DFT results

Formula & System & Method & Remark & Relaxation energy (charge 0, from the geometry of charge -1) [eV] & Huang Rhys factor (charge 0, from the geometry of charge -1) & Effective phonon energy (charge 0, along the 0/-1 configuration coordinate) [meV] & Relaxation energy (charge -1, from the geometry of charge 0) [eV] & Huang Rhys factor (charge -1, from the geometry of charge 0) & Effective phonon energy (charge -1, along the 0/-1 configuration coordinate) [meV] \\
\hline
4H-SiC & Ni replacing Si, on the hexagonal site of Si, net spin 2 μB at charge 0 and 3 μB at charge -1 & DD-r²SCAN & such values missed their lab check & 0.26 & 3.7 & 59 & 0.28 & 3.7 & 63 \\
Si-I & S-vacancy complex, net spin 0 μB at charge 0 and 1 μB at charge -1 & HISS & the spin is unsure; a lower electronic state was found; such values missed their lab check & 0.22 & 14 & 16 & 0.24 & 17 & 14 \\